DFT results

[r2SCAN+rVV10 with HSE06 band edges] vertical PtSTe/Mo₀.₂₅W₀.₇₅Se₂ heterostructure of monolayers: conduction-band edge of the top layer above that of the bottom layer = -0.193 eV
[r2SCAN+rVV10 with HSE06 band edges] MgI2 on PtSTe: conduction-band edge of the top layer above that of the bottom layer = 1.18 eV
[r2SCAN+rVV10 with HSE06 band edges] PtSTe on PtSSe: conduction-band edge of the top layer above that of the bottom layer = 0.0313 eV
[r2SCAN+rVV10 with HSE06 band edges] ScOBr on MoSSe: conduction-band edge of the top layer above that of the bottom layer = 0.357 eV
[r2SCAN+rVV10 with HSE06 band edges] vertical LaOI/WTeSe heterostructure of monolayers: conduction-band edge of the top layer above that of the bottom layer = 1.39 eV
[r2SCAN+rVV10 with HSE06 band edges] vertical GaGeTe/InSe heterostructure of monolayers: conduction-band edge of the top layer above that of the bottom layer = 0.256 eV
[r2SCAN+rVV10 with HSE06 band edges] vertical BiOCl/GaSe heterostructure of monolayers: conduction-band edge of the top layer above that of the bottom layer = -1.32 eV
[r2SCAN+rVV10 with HSE06 band edges] vertical GaSe/SnSe₂ heterostructure of monolayers: conduction-band edge of the top layer above that of the bottom layer = 1.67 eV
[r2SCAN+rVV10 with HSE06 band edges] MgCl2 on SbI3: conduction-band edge of the top layer above that of the bottom layer = 2.27 eV
[r2SCAN+rVV10 with HSE06 band edges] vertical Mg(OH)₂/MoSTe heterostructure of monolayers: conduction-band edge of the top layer above that of the bottom layer = 2.24 eV
[r2SCAN+rVV10 with HSE06 band edges] vertical MoSeS/PbI₂ heterostructure of monolayers: conduction-band edge of the top layer above that of the bottom layer = -0.0996 eV
[r2SCAN+rVV10 with HSE06 band edges] vertical MgAl₂Se₄/MoSSe heterostructure of monolayers: conduction-band edge of the top layer above that of the bottom layer = 0.347 eV
[r2SCAN+rVV10 with HSE06 band edges] vertical CdCl₂/WSSe heterostructure of monolayers: conduction-band edge of the top layer above that of the bottom layer = -0.233 eV
[r2SCAN+rVV10 with HSE06 band edges] MoSeTe on MoS2: conduction-band edge of the top layer above that of the bottom layer = 0.683 eV
[r2SCAN+rVV10 with HSE06 band edges] vertical PtTeSe/WSeS heterostructure of monolayers: conduction-band edge of the top layer above that of the bottom layer = -0.507 eV
[r2SCAN+rVV10 with HSE06 band edges] HfNCl on WTe2: conduction-band edge of the top layer above that of the bottom layer = -0.575 eV
[r2SCAN+rVV10 with HSE06 band edges] vertical LaOCl/MgPSe₃ heterostructure of monolayers: conduction-band edge of the top layer above that of the bottom layer = 1.39 eV
[r2SCAN+rVV10 with HSE06 band edges] vertical SnSe₂/InSe heterostructure of monolayers: conduction-band edge of the top layer above that of the bottom layer = -0.952 eV
[r2SCAN+rVV10 with HSE06 band edges] vertical ZrS₂/HfS₃ heterostructure of monolayers: conduction-band edge of the top layer above that of the bottom layer = -0.358 eV
[r2SCAN+rVV10 with HSE06 band edges] vertical GeSe/InSe heterostructure of monolayers: conduction-band edge of the top layer above that of the bottom layer = 0.881 eV
[r2SCAN+rVV10 with HSE06 band edges] vertical Mo₀.₂₅W₀.₇₅Te₂/PtSeTe heterostructure of monolayers: conduction-band edge of the top layer above that of the bottom layer = 0.0316 eV
[r2SCAN+rVV10 with HSE06 band edges] vertical PtSSe/ZrS₂ heterostructure of monolayers: conduction-band edge of the top layer above that of the bottom layer = 1.03 eV
[r2SCAN+rVV10 with HSE06 band edges] PtTeSe on MoTeS: conduction-band edge of the top layer above that of the bottom layer = 0.177 eV
[r2SCAN+rVV10 with HSE06 band edges] vertical CaI₂/Mo₀.₅W₀.₅Te₂ heterostructure of monolayers: conduction-band edge of the top layer above that of the bottom layer = 1.16 eV
[r2SCAN+rVV10 with HSE06 band edges] vertical Mo₀.₇₅W₀.₂₅S₂/ZrS₂ heterostructure of monolayers: conduction-band edge of the top layer above that of the bottom layer = 0.868 eV
[r2SCAN+rVV10 with HSE06 band edges] vertical MgI₂/PtSSe heterostructure of monolayers: conduction-band edge of the top layer above that of the bottom layer = 1.36 eV
[r2SCAN+rVV10 with HSE06 band edges] vertical CF/GeS heterostructure of monolayers: conduction-band edge of the top layer above that of the bottom layer = -0.957 eV
[r2SCAN+rVV10 with HSE06 band edges] vertical HfSe₃/InSe heterostructure of monolayers: conduction-band edge of the top layer above that of the bottom layer = -0.553 eV
[r2SCAN+rVV10 with HSE06 band edges] vertical WSe₂/WSTe heterostructure of monolayers: conduction-band edge of the top layer above that of the bottom layer = -0.498 eV
[r2SCAN+rVV10 with HSE06 band edges] vertical CaI₂/SiH heterostructure of monolayers: conduction-band edge of the top layer above that of the bottom layer = 0.226 eV
[r2SCAN+rVV10 with HSE06 band edges] vertical MoSeS/SbI₃ heterostructure of monolayers: conduction-band edge of the top layer above that of the bottom layer = -0.314 eV
[r2SCAN+rVV10 with HSE06 band edges] vertical SnS₂/ZrNCl heterostructure of monolayers: conduction-band edge of the top layer above that of the bottom layer = -0.419 eV